Ga2AlAs3 (010) surface in Imm2, 18.1 Å film; DFT (PBEsol); specific surface energy 0.67 J/m2
moncheite (platinum ditelluride); PW91 (remark: doubtful); D(E) averaged from about 0.4 eV below to about 0.4 eV above E_F 0.375 states/eV per atom
ScGa2AlO6 in R3, magnesium on the gallium site (Mg_Ga) (site 2 of 2), 1 in 8; optB88-vdW; net spin magnetization integrated over the cell 0.998 μ_B; largest single-site spin moment (m_max) 0.082 μ_B
Nb5Te4 (001) surface in I4/m, 3.6 Å film; DFT (PBEsol); mean nearest-neighbour distance 2.699 Å; geometric slab thickness excluding atomic radii 2.976 Å; smallest interatomic separation 2.658 Å
LuInTa2O8 in P2; DFT (r2SCAN); conduction-band effective mass 1.90 m₀
monoclinic GaAlO3 (100) surface in C2/m, 5.8 Å film; HSE06@PBE; CBM depth below vacuum 3.27 eV
wurtzite cadmium(II) telluride (10-10) surface in P63mc, 8.1 Å film; PET-OMAD-S+D3(BJ) (machine-learned potential); specific surface energy 0.43 J/m2
tantalum mononitride (10-10) surface in P63/mmc, 7.6 Å film; DFT (r2SCAN); vacuum work function 4.41 eV; vs observed: TaN (phase not stated): work function = 4.3 eV (film, approximate, gate metal)
TiTaSi4 (110) surface in F222, 6.2 Å film; DFT (LDA); mean nearest-neighbour distance 2.427 Å; geometric slab thickness excluding atomic radii 5.514 Å; smallest interatomic separation 2.362 Å
TiNb2TaSi4 in Pmm2; DFT (PBEsol); lattice parameter a 3.351 Å; lattice constant b 7.791 Å; cell length c 4.688 Å
1T-VS2 in P-3m1, sheet, 4 layers; rev-vdW-DF2; energy of cleavage 0.46 J/m2
Al3As2Sb in P3m1; DFT (PBEsol); lattice parameter a 4.131 Å; cell length c 10.14 Å; ρ_calc 3.908 g/cc; mean nearest-neighbour distance 2.493 Å; smallest interatomic separation 2.461 Å
molybdenum(IV) selenide, niobium on the molybdenum site (Nb_Mo) in a sheet, 14.3% Nb; DFT (PBEsol); vacuum work function 5.48 eV
β-trisilicon tetranitride, oxygen on the nitrogen site (O_N) (site 1 of 2), 6.25% O; DFT (PBEsol); calculated largest energy gap near the Fermi level 3.880 eV; calculated energy gap between occupied and unoccupied states 0.000 eV; vs observed: undoped Si3N4 (amorphous): band gap = 5.0 eV (stoichiometric)
WMoS2Se2 in P3m1, neutral missing selenium atom (v_Se) (site 2 of 4), 36-atom cell, from the pure elements; PET-OMat-S (machine-learned potential) (remark: doubtful: it includes the strain energy of another functional's geometry); formation enthalpy 2.54 eV
TiMo3S6Se2 in Cm, sheet, 2 layers; DFT (LDA) (remark: doubtful); vacuum work function 5.92 eV
Si2CGe in R3m, neutral missing carbon atom (v_C), 28-atom cell, from the pure elements; DFT (LDA) (remark: doubtful: it includes the strain energy of another functional's geometry); formation enthalpy -1.23 eV
B3N2P in P3m1; DFT (PBEsol); D(E) averaged from about 0.4 eV below to about 0.4 eV above E_F 0.058 states/eV per atom
SnSiO4 in P21212, (010) surface, 9.8 Å film; DFT (r2SCAN); CBM depth below vacuum 4.89 eV
zirconium(IV) telluride in P-3m1, free-standing 2D crystal, 2 layers; PBE+D3(BJ); mean nearest-neighbour distance 2.885 Å; vertical height h between the lowest and highest atoms 10.25 Å; average interlayer distance d 6.586 Å
NiFe in R-3m, neutral missing iron atom (v_Fe), 32-atom cell; DFT (r2SCAN); D(E) averaged from about 0.4 eV below to about 0.4 eV above E_F 0.924 states/eV per atom; DOS spin polarization near E_F -71.05 %; net spin magnetization integrated over the cell 54.76 μ_B; largest single-site spin moment (m_max) 2.948 μ_B
tuite (Ca3P2O8); HSE06@PBE; calculated bandgap energy 7.59 eV
Si3GeSn2 (100) surface in I-4m2, 6.2 Å film, hydrogen-capped; PBE0@PBE; CBM depth below vacuum 2.96 eV
W3MoSTe7 in Pm; PBE+D3(BJ); ΔH_f -0.18 eV/atom